Simulation summary

Crystal; Space group; Method; Remark; Result
ordered K0.5Li2.5Bi; P3m1; SG4; -; bulk modulus 18 GPa
CsLaSe2O8; P-3m1; r²SCAN; doubtful: two programs disagree under PBEsol; calculated band gap 5.0 eV